Crystal, Symmetry, System, Theory, Surface formation energy [J m-2]
(010) MgHgZnTe3 surface, Cm, slab thickness = 6.7 Å, HSE06, 0.3
(001) LiLuS2 surface, I41/amd, slab thickness = 8.1 Å, r²SCAN+D3(BJ), 0.8